Computed values

Task: estimate the r2SCAN with semicore states result for a Zn atom (bonded to 5 O at 2.01 to 2.23 Å) in amorphous InGaZnO₄ (quenched structure 5, no defects) (remark: such values missed their lab check; a learned potential made the glass).
Answer: quadrupole coupling C_Q of ⁶⁷Zn 18.6 MHz